Calculations on rhombohedral ordered AlAs$_{0.5}$Sb$_{0.5}$ in R3m with HSE06@PBE yield a theoretical band-gap energy of 0.98 eV.
With GGA-PBE, we obtain for orthorhombic FePr$_{2}$B$_{2}$ in Pnma a mean atomic volume of 18.9 Å^3/atom.
Calculations on a 2D form of In$_{3}$BiSe$_{3}$Te$_{3}$ with rSCAN (remark: doubtful) yield an electron affinity (EA) of 5.40 eV.
Calculations on KNaCo4Se4 in C2/m (+0.75% biaxial strain in the (001) plane) with GGA-PBE yield a distance from Co to its farthest first-shell neighbor of 2.362 angstrom and an out-of-plane strain ε$_{⊥}$ for the (001) orientation of -0.508 %.
Calculations on LiMgIn2 in F-43m with PBE+D3+SOC yield a density of states N(E) averaged over approximately E$_{F}$ ± 0.2 eV of 0.488 states/eV per atom and a ⟨v$_{F}$⟩ of 9.265 10⁵ m/s.
Calculations on triclinic BiSbAs$_{2}$O$_{10}$ in P$\bar{1}$ (+2% (100) biaxial strain) with WC yield a mean atomic volume of 14.6 Å^3/atom.
With GGA-PBEsol, we obtain for CdSiAs2 in P3m1 (at 2 GPa) a density of states N(E) averaged over approximately E$_{F}$ ± 0.2 eV of 0.354 states/eV per atom and a ⟨v$_{F}$⟩ of 4.337 10⁵ m/s.
With MACE-MPA-0 (machine-learned potential), we obtain for AlB2-type holmium diboride (+2% (0001) biaxial strain) a strain energy of 11.43 meV/atom and a mean in-plane stress (negative in compression) of 7.415 GPa.
Calculations on monoclinic ordered Cd$_{0.5}$Hg$_{0.5}$S$_{0.75}$Se$_{0.25}$ in Cm with GGA-PBEsol yield a crystallographic density D$_{x}$ of 6.389 g/cm³, an average nearest-neighbor distance of 2.552 angstrom, a lattice constant a of 15.48 angstrom, a cell length b of 4.194 angstrom, a unit cell dimension c of 7.262 angstrom and a β (conventional cell) of 117.9 °.
Calculations on monoclinic FeMnNa$_{2}$F$_{6}$ in C2/m with r²SCAN (remark: not the ground state) yield a highest spin magnetic moment among all atomic sites of 4.272 μ_B.
Calculations on orthorhombic Hf$_{2}$GeO$_{6}$ in Immm with SevenNet-l3i5 (machine-learned potential) yield an enthalpy of formation of -2.62 eV per atom.
Calculations on orthorhombic Ti$_{2}$TaC$_{3}$ in Immm with GGA-PBE yield a density of states N(E) averaged over approximately E$_{F}$ ± 0.2 eV of 0.273 states/eV per atom, an isotropically averaged Drude plasma energy of 5.442 eV and a direction-averaged ρλ of 11.01 10⁻¹⁶ Ω m².